Calculated properties

O dangling bond (backed by one Si) with added CH3 near the interface of SiO2 on Si(001) (model 2), 3.8 Å deep in a-SiO2, measured from interface 2 by HISS (remark: one site in one model; its depth differs with its charge; the site was built around H, so may be tight; a lower structure may be missing; not checked against measurements) → passivation reaction energy (negative if exothermic) exchanging atoms with graphite and H2 molecules (Fermi level at mid-gap of Si) -1.72 eV, passivation reaction energy (negative if exothermic) from CH4, releasing 1/2 H2 (Fermi level at mid-gap of Si) -0.27 eV